Calculations on Ca2CoO3 (No. 71) with PET-OMat-S (machine-learned potential) yield a lowest optical phonon at the zone centre (negative if imaginary) of 151.2 cm⁻¹.
Calculations on Ru2Ni (No. 63) with DFT-r2SCAN yield a lowest optical phonon at the zone centre (negative if imaginary) of 126.1 cm⁻¹.
With DFT-HSE06, we obtain for SrGaSiH (P3m1) (-2.4% biaxial strain in the (10-10) plane) a lowest optical phonon at the zone centre (negative if imaginary) of 133.9 cm⁻¹.
With PET-OMat-S (machine-learned potential), we obtain for Nb4CrFe3 (No. 123) a lowest optical phonon at the zone centre (negative if imaginary) of 63.50 cm⁻¹.